DFT results

TASK predicts that near-interface oxygen vacancy in a-Al₂O₃/a-InGaZnO₄ (within a-Al₂O₃, 4.3 Å beyond interface 1, first shell of 4 Al) (remark: one site in one model; shallow levels aren't counted; includes a wider rearrangement of the stack; a lower structure may be missing) has a stable charge across the gap of amorphous InGaZnO4 of 2 e.
TASK gives Si-on-Ga substitutional defect near the amorphous SiO₂/amorphous InGaZnO₄ heterointerface (a-InGaZnO₄ side of interface 1, d = 2.5 Å) (remark: one site in one model; shallow levels aren't counted) a stable charge across the gap of amorphous InGaZnO4 of 1 e.